First-principles data

Calculations on ScAl$_3$O$_6$ (space group P-3m1) with r2SCAN+rVV10 yield an effective mass of electrons of 1.93 m₀. Calculations on HfTaC$_2$ (space group Pm) with rev-vdW-DF2 (remark: doubtful: it includes the strain energy of another functional's geometry) yield a heat of formation of -0.91 eV per atom.